DFT results

| formula | symmetry | system | method | remark | result |
|---|---|---|---|---|---|
| KAs2 | C2/m | - | r²SCAN+D3(BJ)-ATM | - | calculated E_g^dir 0.853 eV |
| CaLaCo4As4(101) surface | P4/mmm | 11.1 Å film | PBEsol | - | mean density of states in a window of roughly ±0.2 eV centred on E_F 0.714 states/eV per atom; spin polarization P close to the Fermi level 13.88 %; highest spin magnetic moment among all atomic sites 0.469 Bohr magnetons |
| Be7FeCu8 | I4/mmm | close pair | PBEsol+SOC | - | mean density of states in a window of roughly ±0.4 eV centred on E_F 0.338 states/eV per atom; M_tot per cell 4.473 Bohr magnetons; highest spin magnetic moment among all atomic sites 2.249 Bohr magnetons; max. abs. orbital moment on a single atom 0.068 Bohr magnetons |
| K2IrCl2Br4(110) surface | C2/m | 11.5 Å film | MGGAC | - | conduction band minimum below the vacuum level 6.28 eV |
| Ca2AuNi3Ge4 | P-4m2 | Ge(Ni)[0] defect (4-fold site), 30-atom cell | PBEsol | - | mean density of states in a window of roughly ±0.4 eV centred on E_F 0.445 states/eV per atom |
| ordered Ga0.5Al0.5N(010) surface | Cm | 7.9 Å film | PBEsol | - | surface energy 2.15 J m⁻² |
| V8Au(100) surface | I4/mmm | 4.4 Å film | r²SCAN | - | E_vac − E_F 3.71 eV |
| Ti3Pd5 | P4/mmm | Be(Pd) defect (next to 2 Pd and 8 Ti), 10% Be | PBEsol | - | mean density of states in a window of roughly ±0.4 eV centred on E_F 0.714 states/eV per atom |
| B2 PdIn | - | Ti(In) defect, 12.5% Ti | PBEsol+DMFT | - | largest long-lived d-shell local moment in the paramagnetic state 0.484 Bohr magnetons; largest equal-time local magnetic moment of any d shell 1.674 Bohr magnetons |
| RuCo5Ni4 | Pm | - | vdW-DF2 | doubtful: it includes the strain energy of another functional's geometry | E_f 0.10 eV/atom |
| AlB2-type ScB2 | - | Na dopant on a Sc site, 1 out of 8 | LAK | doubtful: it includes the strain energy of another functional's geometry | ΔE_sub 3.77 eV |
| GeAs2Te4 | R-3m | Si(Ge) defect, 1 in 4 | HSE06 | - | calculated widest gap in the density of states around E_F 0.444 eV; calculated HOMO-LUMO gap 0.444 eV |